Simulation summary

Mo3Rh (Pm-3n)
functional: PET-OMAD-S (machine-learned potential)
remark: without LO-TO splitting
ω_max(Γ): 254 cm-1

CaZnBr2 (R-3m), on the lattice of CaHgBr2
functional: DFT (r2SCAN)
remark: without LO-TO splitting
ω_max(Γ): 241 cm-1

Al3Cu (#129)
functional: rev-vdW-DF2
volume: 15.0 Å³/atom

RuTeSe (Pmn21)
functional: PET-OMat-S (machine-learned potential)
min. optical phonon freq. at Γ (imag. as negative): 110.2 cm-1
mean κ_lat (T = 300 K): 18.11 W/(m K)
lattice thermal conductivity (κxx + κyy + κzz)/3 at 300 K with one isotope per element: 20.30 W/(m K)

Zn2InNO2 (Cmc21)
functional: DFT (PBEsol)
bulk modulus: 136 GPa

AlNiPdHf (#186)
functional: AM05
volume: 15.3 Å³/atom

PtCo3Mo2 (#187)
functional: DFT (PBEsol)
net spin moment: 0.38 Bohr magnetons per atom

Ir5PdMo2 (#38)
functional: hybrid DFT (HSE06)
calculated bandgap energy: 0.00 eV